Relaxed structures from a DFT study of interstitial F at the perfect screw dislocation in Ge (Fd-3m)

They can include metastable forms and reference structures, such as a clean host or a free molecule. Learned potentials proposed many of the starting structures, and made any amorphous part.

The defect in the dipole's cell (FGe576, net moment 0.9 μB), relaxed in r2SCAN:
577
Lattice="21.2816 -19.7002 2.0054 20.7081 19.7002 -2.014 0 0 16.0607" pbc="T T T"
Ge 30.173 10.256 -1.004
Ge 27.841 9.48 -0.768
Ge 13.867 6.903 -0.657
Ge 13.872 9.362 -0.721
Ge 25.522 6.202 -0.562
Ge 16.188 10.207 -0.582
Ge 23.175 10.288 -0.566
Ge 16.187 12.668 -0.551
Ge 25.488 13.592 -0.607
Ge 18.554 6.138 -0.488
Ge 20.868 6.985 -0.477
Ge 20.858 9.444 -0.521
Ge 23.168 12.749 -0.515
Ge 18.501 13.509 -0.472
Ge 18.585 3.682 -0.34
Ge 18.477 15.967 -0.334
Ge 20.782 16.823 -0.313
Ge 20.718 19.278 -0.058
Ge 16.447 0.38 -0.032
Ge 40.809 0.404 0.003
Ge 14.189 -0.474 0.05
Ge 5.839 0.472 0.088
Ge 25.746 -3.671 0.408
Ge 14.114 -2.937 0.373
Ge 5.715 2.92 0.374
Ge 36.073 3.625 0.384
Ge 33.753 2.762 0.509
Ge 28.07 -2.842 0.562
Ge 8.048 3.67 0.628
Ge 11.826 -6.294 0.746
Ge 11.835 -3.875 0.666
Ge 8.047 6.149 0.733
Ge 30.459 -6.97 0.881
Ge 31.358 6.971 0.878
Ge 30.462 -9.438 0.956
Ge 10.36 9.418 1.013
Ge 31.357 9.433 0.951
Ge 9.473 -6.984 1.086
Ge 10.361 6.951 1.093
Ge 32.768 -6.149 1.232
Ge 29.011 6.251 1.211
Ge 12.695 10.197 1.236
Ge 32.765 -3.658 1.345
Ge 28.978 3.814 1.29
Ge 26.676 10.293 1.286
Ge 26.675 12.761 1.348
Ge 7.065 -2.773 1.438
Ge 12.754 2.798 1.406
Ge 15.052 6.105 1.398
Ge 17.363 9.402 1.441
Ge 24.349 9.475 1.423
Ge 15.011 13.487 1.443
Ge 22.04 6.17 1.538
Ge 17.371 6.943 1.492
Ge 24.355 7.015 1.456
Ge 19.679 10.244 1.485
Ge 19.67 12.703 1.529
Ge 21.983 13.547 1.517
Ge 4.752 -3.64 1.563
Ge 35.104 -2.936 1.585
F 30.545 0.258 1.61
Ge 26.691 2.932 1.59
Ge 15.072 3.644 1.552
Ge 10.755 -0.568 1.674
Ge 19.759 2.857 1.703
Ge 22.064 3.71 1.68
Ge 21.951 16.004 1.662
Ge 34.951 -0.491 1.86
Ge 26.674 0.481 1.922
Ge 17.539 -0.454 2.036
Ge 24.407 -0.401 1.999
Ge 2.292 0.439 1.986
Ge 12.972 0.371 1.966
Ge 19.84 0.404 1.983
Ge 37.28 0.376 1.981
Ge 6.974 -0.341 2.118
Ge 20.042 -16.84 2.271
Ge 22.347 -15.985 2.293
Ge 22.235 -3.698 2.304
Ge 17.593 -2.911 2.277
Ge 24.545 -2.851 2.349
Ge 37.253 2.825 2.344
Ge 22.321 -13.527 2.432
Ge 19.955 -7 2.439
Ge 15.286 -3.755 2.382
Ge 4.545 3.74 2.387
Ge 17.657 -12.764 2.474
Ge 24.636 -12.687 2.512
Ge 17.648 -10.302 2.527
Ge 24.633 -10.226 2.545
Ge 19.966 -9.46 2.482
Ge 15.3 -6.212 2.523
Ge 22.27 -6.157 2.451
Ge 15.336 -13.605 2.564
Ge 26.954 -6.924 2.625
Ge 10.625 -2.894 2.612
Ge 12.985 -9.497 2.733
Ge 26.951 -9.383 2.687
Ge 12.988 -7.046 2.74
Ge 29.305 -3.651 2.71
Ge 32.57 3.649 2.659
Ge 29.293 -6.128 2.829
Ge 9.202 3.007 2.762
Ge 32.549 6.118 2.809
Ge 9.104 0.597 3.047
Ge 30.175 10.267 3.016
Ge 33.979 -7.047 3.231
Ge 8.299 -6.127 3.163
Ge 11.55 6.113 3.171
Ge 8.315 -3.654 3.284
Ge 30.212 3.077 3.25
Ge 11.553 3.643 3.315
Ge 27.848 7.011 3.279
Ge 13.866 9.397 3.296
Ge 27.847 9.476 3.267
Ge 31.603 -2.872 3.392
Ge 13.873 6.932 3.362
Ge 16.19 10.214 3.431
Ge 23.171 10.28 3.446
Ge 25.483 13.58 3.395
Ge 30.031 0.679 3.503
Ge 18.546 6.131 3.524
Ge 25.522 6.205 3.461
Ge 20.861 6.978 3.534
Ge 20.854 9.437 3.49
Ge 16.182 12.673 3.461
Ge 23.165 12.74 3.496
Ge 18.496 13.517 3.543
Ge 36.281 -3.755 3.589
Ge 3.546 -2.837 3.63
Ge 16.263 2.818 3.618
Ge 25.532 3.748 3.601
Ge 38.588 -2.91 3.695
Ge 23.23 2.892 3.711
Ge 18.574 3.672 3.67
Ge 18.474 15.977 3.682
Ge 20.778 16.827 3.705
Ge 38.53 -0.451 3.928
Ge 27.868 -0.394 3.945
Ge 3.382 -0.393 3.982
Ge 21.007 -0.423 4.017
Ge 16.309 0.371 3.989
Ge 23.292 0.437 3.988
Ge 33.964 0.383 4.017
Ge 40.834 0.403 3.984
Ge 20.699 19.281 3.98
Ge 13.99 -0.49 4.099
Ge 5.639 0.459 4.068
Ge 23.523 -16.808 4.273
Ge 18.861 -16.029 4.312
Ge 18.761 -3.732 4.301
Ge 21.067 -2.878 4.279
Ge 21.148 -12.723 4.45
Ge 18.789 -6.189 4.44
Ge 25.727 -3.659 4.429
Ge 14.112 -2.938 4.387
Ge 5.714 2.921 4.39
Ge 36.074 3.648 4.419
Ge 18.832 -13.569 4.459
Ge 25.808 -13.504 4.522
Ge 21.138 -10.263 4.493
Ge 23.457 -9.423 4.537
Ge 16.475 -7.028 4.518
Ge 23.446 -6.962 4.486
Ge 31.799 -0.602 4.507
Ge 14.17 -12.784 4.624
Ge 16.481 -9.487 4.551
Ge 25.766 -6.123 4.587
Ge 11.779 -3.688 4.642
Ge 28.047 -2.822 4.578
Ge 33.757 2.805 4.581
Ge 28.129 -12.689 4.696
Ge 14.165 -10.329 4.691
Ge 28.13 -10.232 4.711
Ge 11.781 -6.167 4.747
Ge 7.993 3.858 4.684
Ge 8.002 6.277 4.764
Ge 30.467 -6.992 4.903
Ge 31.36 6.957 4.89
Ge 30.459 -9.452 4.97
Ge 10.366 9.423 5.03
Ge 31.356 9.423 4.963
Ge 9.466 -6.967 5.111
Ge 10.357 6.964 5.103
Ge 32.822 -6.299 5.23
Ge 32.836 -3.877 5.323
Ge 29.037 6.178 5.256
Ge 12.696 10.203 5.281
Ge 26.659 10.313 5.295
Ge 7.074 -2.814 5.419
Ge 29.022 3.706 5.382
Ge 15.05 6.09 5.41
Ge 24.343 9.475 5.439
Ge 26.658 12.77 5.364
Ge 12.763 2.759 5.452
Ge 17.369 6.937 5.507
Ge 24.346 7.016 5.473
Ge 17.362 9.399 5.454
Ge 19.681 10.243 5.498
Ge 19.673 12.704 5.539
Ge 15.02 13.48 5.467
Ge 21.989 13.551 5.528
Ge 4.756 -3.66 5.564
Ge 35.116 -2.938 5.602
Ge 26.697 2.925 5.616
Ge 15.079 3.623 5.569
Ge 22.033 6.172 5.551
Ge 9.071 0.55 5.689
Ge 19.75 2.858 5.714
Ge 22.055 3.714 5.692
Ge 21.961 16.011 5.673
Ge 35.201 -0.475 5.917
Ge 26.771 0.479 5.947
Ge 17.536 -0.457 6
Ge 6.856 -0.388 5.982
Ge 24.472 -0.396 6.025
Ge 19.82 0.403 5.968
Ge 37.456 0.379 6.006
Ge 12.853 0.325 6.128
Ge 2.29 0.437 6.051
Ge 20.047 -16.844 6.279
Ge 22.353 -15.995 6.303
Ge 22.237 -3.693 6.325
Ge 17.585 -2.911 6.283
Ge 22.327 -13.535 6.445
Ge 15.281 -3.76 6.401
Ge 24.547 -2.844 6.379
Ge 37.284 2.824 6.353
Ge 4.542 3.739 6.399
Ge 17.661 -12.754 6.494
Ge 24.641 -12.694 6.526
Ge 17.651 -10.294 6.545
Ge 19.968 -9.454 6.501
Ge 19.957 -6.996 6.459
Ge 15.3 -6.217 6.53
Ge 22.272 -6.152 6.47
Ge 15.343 -13.592 6.596
Ge 24.631 -10.237 6.56
Ge 26.948 -6.96 6.635
Ge 9.202 2.873 6.629
Ge 12.979 -9.495 6.718
Ge 26.957 -9.425 6.696
Ge 12.978 -7.035 6.704
Ge 29.278 -3.685 6.707
Ge 32.51 3.641 6.709
Ge 29.274 -6.152 6.838
Ge 10.625 -3.022 6.774
Ge 32.528 6.116 6.837
Ge 30.172 10.258 7.027
Ge 31.771 -0.662 7.074
Ge 10.725 -0.613 7.061
Ge 8.278 -6.124 7.187
Ge 11.53 6.105 7.18
Ge 33.983 -7.043 7.299
Ge 8.275 -3.656 7.331
Ge 31.633 -3.073 7.272
Ge 11.513 3.633 7.3
Ge 27.827 7.044 7.259
Ge 13.875 9.357 7.308
Ge 27.835 9.492 7.26
Ge 30.203 2.88 7.386
Ge 13.868 6.9 7.372
Ge 16.19 10.204 7.447
Ge 25.486 13.594 7.42
Ge 18.552 6.139 7.541
Ge 25.518 6.202 7.47
Ge 20.856 9.445 7.508
Ge 23.173 10.29 7.462
Ge 16.19 12.664 7.479
Ge 23.166 12.751 7.514
Ge 36.289 -3.763 7.6
Ge 3.566 -2.839 7.635
Ge 16.28 2.827 7.644
Ge 25.525 3.745 7.619
Ge 20.866 6.985 7.552
Ge 18.503 13.507 7.559
Ge 38.591 -2.912 7.72
Ge 23.22 2.894 7.72
Ge 18.584 3.682 7.689
Ge 18.481 15.965 7.697
Ge 20.785 16.823 7.718
Ge 33.899 0.327 7.89
Ge 38.552 -0.458 7.996
Ge 3.52 -0.391 8.004
Ge 20.965 -0.423 8.017
Ge 27.848 -0.398 8.038
Ge 16.446 0.381 7.995
Ge 23.258 0.437 7.973
Ge 40.828 0.406 8.027
Ge 20.722 19.277 7.974
Ge 14.188 -0.473 8.078
Ge 5.838 0.472 8.117
Ge 23.517 -16.806 8.297
Ge 18.879 -16.019 8.324
Ge 18.751 -3.727 8.314
Ge 21.055 -2.877 8.293
Ge 30.063 0.552 8.328
Ge 25.744 -3.67 8.442
Ge 14.114 -2.937 8.402
Ge 5.715 2.92 8.404
Ge 36.08 3.628 8.42
Ge 18.843 -13.563 8.472
Ge 25.81 -13.504 8.546
Ge 21.156 -12.72 8.461
Ge 21.143 -10.263 8.506
Ge 16.464 -7.029 8.535
Ge 23.448 -6.965 8.501
Ge 18.779 -6.187 8.455
Ge 14.151 -12.772 8.644
Ge 16.474 -9.488 8.568
Ge 23.459 -9.423 8.551
Ge 25.768 -6.131 8.597
Ge 28.061 -2.825 8.601
Ge 33.768 2.759 8.553
Ge 14.147 -10.304 8.705
Ge 11.835 -3.874 8.696
Ge 8.048 3.668 8.658
Ge 28.124 -12.67 8.763
Ge 28.126 -10.218 8.758
Ge 11.826 -6.293 8.776
Ge 8.047 6.146 8.764
Ge 30.465 -6.985 8.915
Ge 31.352 6.978 8.911
Ge 30.464 -9.449 8.988
Ge 10.362 9.411 9.045
Ge 31.358 9.438 8.982
Ge 9.472 -6.982 9.115
Ge 10.361 6.946 9.125
Ge 28.998 6.282 9.243
Ge 32.789 -6.205 9.266
Ge 28.982 3.86 9.325
Ge 12.701 10.178 9.273
Ge 26.67 10.304 9.314
Ge 32.806 -3.74 9.375
Ge 12.754 2.798 9.437
Ge 15.051 6.107 9.431
Ge 26.672 12.769 9.376
Ge 7.064 -2.772 9.468
Ge 17.371 6.942 9.523
Ge 24.35 7.02 9.486
Ge 17.363 9.401 9.473
Ge 24.347 9.479 9.453
Ge 19.679 10.244 9.517
Ge 15.017 13.476 9.477
Ge 21.982 13.548 9.548
Ge 4.75 -3.638 9.591
Ge 35.126 -2.951 9.616
Ge 26.704 2.923 9.621
Ge 15.072 3.645 9.583
Ge 22.037 6.172 9.568
Ge 19.669 12.702 9.561
Ge 10.755 -0.567 9.703
Ge 19.754 2.859 9.734
Ge 22.058 3.713 9.711
Ge 21.95 16.004 9.695
Ge 35.043 -0.501 9.892
Ge 26.631 0.46 9.946
Ge 24.373 -0.4 10.028
Ge 2.295 0.439 10.018
Ge 12.972 0.371 9.996
Ge 19.827 0.405 10.015
Ge 37.342 0.375 10.009
Ge 17.531 -0.453 10.068
Ge 6.972 -0.34 10.149
Ge 20.048 -16.839 10.299
Ge 22.351 -15.984 10.323
Ge 22.231 -3.701 10.335
Ge 17.591 -2.91 10.308
Ge 15.285 -3.754 10.412
Ge 24.536 -2.847 10.377
Ge 37.27 2.825 10.372
Ge 4.546 3.74 10.418
Ge 22.323 -13.526 10.462
Ge 17.66 -12.762 10.505
Ge 24.637 -12.687 10.542
Ge 19.966 -9.46 10.513
Ge 19.953 -7.001 10.47
Ge 22.267 -6.158 10.481
Ge 15.341 -13.604 10.597
Ge 17.649 -10.302 10.558
Ge 24.633 -10.227 10.575
Ge 15.3 -6.211 10.553
Ge 10.624 -2.892 10.641
Ge 26.95 -9.386 10.717
Ge 26.955 -6.928 10.653
Ge 29.312 -3.663 10.727
Ge 32.551 3.652 10.679
Ge 12.985 -9.494 10.764
Ge 12.988 -7.044 10.771
Ge 9.201 3.006 10.793
Ge 32.548 6.119 10.837
Ge 29.292 -6.135 10.854
Ge 30.094 0.601 10.953
Ge 30.174 10.274 11.045
Ge 9.103 0.597 11.078
Ge 8.299 -6.124 11.193
Ge 30.204 3.013 11.239
Ge 11.55 6.112 11.204
Ge 33.99 -7.073 11.272
Ge 8.315 -3.652 11.313
Ge 11.552 3.642 11.348
Ge 27.834 7.042 11.301
Ge 13.866 9.395 11.337
Ge 27.841 9.497 11.297
Ge 31.636 -2.939 11.376
Ge 13.873 6.93 11.398
Ge 25.483 13.58 11.428
Ge 25.519 6.209 11.488
Ge 20.854 9.437 11.522
Ge 16.191 10.212 11.466
Ge 23.17 10.281 11.478
Ge 16.183 12.67 11.498
Ge 23.165 12.74 11.527
Ge 36.291 -3.766 11.622
Ge 25.53 3.751 11.616
Ge 18.546 6.132 11.556
Ge 20.861 6.978 11.566
Ge 18.496 13.516 11.578
Ge 38.595 -2.915 11.728
Ge 3.546 -2.838 11.662
Ge 16.263 2.819 11.651
Ge 23.229 2.896 11.739
Ge 18.573 3.672 11.703
Ge 18.472 15.976 11.719
Ge 20.777 16.827 11.74
Ge 27.968 -0.348 11.891
Ge 38.548 -0.457 11.97
Ge 3.381 -0.394 12.016
Ge 20.993 -0.422 12.05
Ge 16.308 0.373 12.023
Ge 23.272 0.441 12.014
Ge 34.017 0.378 11.996
Ge 40.845 0.402 12.022
Ge 20.696 19.28 12.022
Ge 13.989 -0.489 12.132
Ge 5.638 0.459 12.1
Ge 31.814 -0.598 12.204
Ge 23.524 -16.808 12.304
Ge 18.873 -16.026 12.342
Ge 18.76 -3.731 12.332
Ge 21.065 -2.877 12.309
Ge 25.742 -3.646 12.447
Ge 14.112 -2.937 12.418
Ge 5.713 2.922 12.422
Ge 36.084 3.65 12.442
Ge 18.838 -13.566 12.489
Ge 21.153 -12.72 12.48
Ge 21.142 -10.26 12.523
Ge 16.475 -7.027 12.548
Ge 23.452 -6.957 12.515
Ge 18.789 -6.189 12.47
Ge 25.808 -13.504 12.552
Ge 16.481 -9.486 12.581
Ge 23.46 -9.419 12.567
Ge 25.772 -6.114 12.612
Ge 28.057 -2.781 12.573
Ge 33.772 2.799 12.575
Ge 14.169 -12.782 12.652
Ge 28.129 -12.691 12.727
Ge 14.166 -10.327 12.721
Ge 28.129 -10.234 12.741
Ge 11.779 -3.685 12.672
Ge 7.992 3.858 12.715
Ge 11.781 -6.163 12.777
Ge 8.002 6.278 12.795
Ge 30.465 -6.995 12.93
Ge 31.359 6.967 12.91
Ge 30.458 -9.454 12.999
Ge 31.357 9.43 12.99
Ge 9.466 -6.962 13.14
Ge 10.357 6.966 13.134
Ge 10.364 9.427 13.062
Ge 32.822 -6.312 13.259
Ge 32.836 -3.894 13.341
Ge 29.014 3.729 13.328
Ge 29.033 6.194 13.254
Ge 12.692 10.213 13.319
Ge 26.66 10.314 13.333
Ge 15.05 6.089 13.445
Ge 26.659 12.771 13.399
Ge 7.074 -2.814 13.45
Ge 12.764 2.758 13.484
Ge 17.369 6.937 13.54
Ge 24.346 7.016 13.502
Ge 17.363 9.399 13.488
Ge 24.343 9.475 13.47
Ge 19.682 10.243 13.53
Ge 15.014 13.484 13.5
Ge 4.756 -3.66 13.596
Ge 35.111 -2.947 13.626
Ge 26.702 2.932 13.627
Ge 15.079 3.622 13.603
Ge 22.033 6.173 13.584
Ge 19.674 12.703 13.572
Ge 21.99 13.551 13.561
Ge 9.072 0.55 13.72
Ge 19.751 2.859 13.746
Ge 22.056 3.714 13.722
Ge 21.962 16.011 13.706
Ge 35.187 -0.483 13.937
Ge 26.795 0.481 13.894
Ge 17.538 -0.456 14.035
Ge 6.856 -0.388 14.014
Ge 24.487 -0.393 14.023
Ge 19.822 0.404 14.005
Ge 37.444 0.375 14.036
Ge 2.289 0.436 14.087
Ge 12.853 0.325 14.161
Ge 20.051 -16.844 14.311
Ge 22.356 -15.994 14.335
Ge 17.586 -2.91 14.314
Ge 15.282 -3.759 14.431
Ge 22.244 -3.689 14.352
Ge 24.557 -2.841 14.398
Ge 37.282 2.821 14.38
Ge 4.542 3.74 14.431
Ge 22.328 -13.534 14.476
Ge 17.664 -12.751 14.522
Ge 19.971 -9.452 14.531
Ge 19.96 -6.993 14.489
Ge 22.276 -6.149 14.498
Ge 15.346 -13.59 14.621
Ge 24.643 -12.693 14.557
Ge 17.653 -10.292 14.574
Ge 24.632 -10.235 14.59
Ge 15.301 -6.215 14.56
Ge 12.98 -9.49 14.746
Ge 26.958 -9.422 14.724
Ge 12.979 -7.032 14.734
Ge 26.949 -6.957 14.66
Ge 29.266 -3.672 14.7
Ge 9.203 2.874 14.66
Ge 32.543 3.665 14.704
Ge 10.626 -3.022 14.805
Ge 31.77 -0.649 14.771
Ge 29.272 -6.142 14.861
Ge 32.534 6.133 14.855
Ge 10.725 -0.613 15.093
Ge 8.279 -6.124 15.219
Ge 31.61 -3.029 15.249
Ge 11.529 6.107 15.211
Ge 33.972 -7.028 15.339
Ge 30.208 2.99 15.33
Ge 11.512 3.634 15.33
Ge 27.837 7.027 15.285
Ge 8.276 -3.656 15.362
Ge 36.276 -3.759 15.633
Ge 25.528 3.744 15.633
Ge 3.567 -2.84 15.668
Ge 16.282 2.825 15.676
Ge 23.225 2.892 15.748
Ge 38.58 -2.91 15.754
Ge 29.965 0.583 15.772
Ge 33.825 0.334 15.873
Ge 38.524 -0.456 16.038
Ge 3.522 -0.392 16.038
Ge 20.987 -0.421 16.046
Ge 27.791 -0.429 16.029
Ge 23.291 0.436 15.995
Ge 23.517 -16.806 16.33
Ge 18.756 -3.725 16.344
Ge 21.063 -2.875 16.321
Ge 18.877 -16.021 16.354
Ge 18.841 -13.564 16.502
Ge 21.155 -12.721 16.491
Ge 21.143 -10.262 16.536
Ge 23.449 -6.964 16.531
Ge 18.782 -6.184 16.484
Ge 25.811 -13.502 16.577
Ge 16.477 -9.485 16.597
Ge 23.46 -9.423 16.581
Ge 16.467 -7.026 16.565
Ge 25.77 -6.133 16.625
Ge 14.158 -12.764 16.669
Ge 14.15 -10.298 16.733
Ge 28.124 -12.666 16.794
Ge 28.126 -10.212 16.787
